[MS2] ZrTaCN [R3m], with +4.5% equibiaxial strain applied parallel to (0001): density of states within about 0.4 eV of the Fermi energy = 0.330 states/eV per atom
[HSE06] Sb2Se2Te, neutral antisite selenium on the tellurium sublattice in a sheet, simulation box of 35 atoms (remark: doubtful): electron affinity = 4.2 eV
[revPBE+D3] InAlS3 (indium aluminum sulfide) [Cm], 2D slab, N = 2 layers (remark: doubtful): ionization potential (IP) = 6.5 eV
[LDA] GeSiO4(100) slab [P-42_1m], slab thickness = 4.4 Å: electron affinity = 4.3 eV
[PBEsol] CoAl intermetallic, slab cut parallel to the (110) plane, ~8 Å thick, outermost Al replaced by Ga: mean NN distance = 2.419 Å, thickness t measured between outermost atomic centres = 6.265 Å, nearest-neighbour separation between a substitutional atom and the host film = 2.461 Å
[PBEsol] InGaAlSb2As [Pm], neutral antisite antimony on the gallium sublattice (site 1 of 2), pure-element reservoirs, 24-atom supercell (remark: doubtful): formation enthalpy = 1.5 eV
[LDA] CaCl2 (calcium chloride) [Fm-3m], (110) facet, slab thickness = 9.4 Å: ionization potential (IP) = 6.4 eV
[PET-OMAD-S+D3(BJ) (machine-learned potential)] Cd5Se4Te [I-4m2]: C44 = 18.77 GPa, Hill-averaged Poisson ratio = 0.390, longitudinal wave velocity of the polycrystalline aggregate = 3.453 km/s, polycrystalline shear wave velocity = 1.467 km/s, elastic-constant Debye temperature T_D = 162.0 K
[MEAM (force field)] MnCo intermetallic [P-6m2]: volume per atom = 11 Å³/atom
[LDA] Ti2PtZn intermetallic [P4mm], (110) facet, slab thickness = 6.8 Å (remark: doubtful: it includes the strain energy of another functional's geometry): surface energy γ = 1.9 J/m^2
[HSE06@PBE] Ge2Bi2S5 [Cm]: calculated VBM–CBM gap = 1.0 eV
[HSE06] Cs3CuO [P63/mmc], Cl substituting for O, 1 in 6: calculated largest gap near E_F = 1.981 eV, calculated ε(lowest unoccupied) − ε(highest occupied) = 0.000 eV, maximum spin magnetic moment on a single atom = 0.009 Bohr magnetons
[r²SCAN] GaTa4Se8 [F-43m]: density of states within about 0.4 eV of the Fermi energy = 0.380 states/eV per atom
[LDA] BAs [P6_3/mmc]: enthalpy of formation = 0.4 eV atom⁻¹
[PBE] AlGa2N3 (aluminum gallium nitride) [P-3m1], (10-10) facet, slab thickness = 10.3 Å: surface energy γ = 2.7 J/m^2
[PBEsol] SiGe2N4 [P2_1/m], neutral antisite silicon on the germanium sublattice (site 2 of 2), simulation box of 28 atoms: calculated largest gap near E_F = 2.774 eV, calculated ε(lowest unoccupied) − ε(highest occupied) = 2.774 eV